r²SCAN+rVV10 predicts that a Cl atom (bonded to 3 Mo of the surface; one of 2 alike) of the adsorbed product of the step SiH2Cl* → SiH2* + Cl* (earlier: SiH2Cl2 dissociates at its bond to Cl) on uncovered (110) face of molybdenum (adsorbate coverage of 0.89 per nm²) (remark: the product may have lower forms) has a length of the shortest bond from chlorine to surface molybdenum of 2.50 Å, a length of the longest bond from chlorine to surface molybdenum of 2.61 Å and a height above the topmost non-hydrogen atom of the adsorbate-free surface of 1.9 Å.